| crystal | symmetry | case | functional | remark | result |
|---|---|---|---|---|---|
| monoclinic Ga₂LaSr(010) slab | P2₁/m | 4.3 Å film | HSE06 | doubtful: it includes the strain energy of another functional's geometry | surface energy 0.80 J/m2 |
| BaSrMgS2I2 | I4mm | - | r2SCAN | - | mean electron mass 0.47 m_e |
| orthorhombic AgO₂Rb(100) slab | Cmcm | 11.6 Å film | HISS | doubtful: it includes the strain energy of another functional's geometry | surface energy 0.19 J/m2 |
| trigonal MoS₂Se₂Ti | P3m1 | P_S center (next to 3 Ti), 1 in 8 | r2SCAN | - | density of states within about 0.4 eV of the Fermi level 0.195 states/eV per atom |
| Ag4SSe | P4mm | Zn substituting for Ag, 1 in 16 | BLYP | doubtful: it includes the strain energy of another functional's geometry | substitution energy 0.56 eV |
| orthorhombic HLiSe | Ama2 | - | PBEsol | - | density 2.726 g/cm³; mean distance to the nearest neighbour 1.853 Å; mean distance from Li to its 4 nearest neighbours 2.590 Å |
| monoclinic CuGa₃In(100) slab | P2₁/m | 11.9 Å film | r2SCAN | - | mean distance to the nearest neighbour 2.592 Å; distance between the film's outermost nuclei 10.96 Å; shortest distance between two atoms 2.434 Å |
| orthorhombic Cu₂GeS₃ | Imm2 | Na_Cu center, 25% Na | TASK | - | density of states within about 0.4 eV of the Fermi level 0.064 states/eV per atom |
| orthorhombic AgGaS₂(010) slab | - | 7.9 Å film | LDA | doubtful: it includes the strain energy of another functional's geometry | surface energy 0.50 J/m2 |
| Al₂NiRh | - | (110) slab, about 12 Å thick | SOGGA | - | work function 4.86 eV |
| monoclinic AlIn₂PdPtRhZr₃ | Pm | - | r2SCAN | - | density 9.229 g/cm³; mean distance to the nearest neighbour 2.677 Å; lattice constant a 7.389 Å; lattice constant b 3.500 Å; lattice constant c 7.470 Å; β of the conventional cell 119.5 ° |
| BaPtPdAl2 | Cmme | Rb substituting for Ba, 1 in 6 | PBEsol | - | density of states within about 0.4 eV of the Fermi level 0.558 states/eV per atom |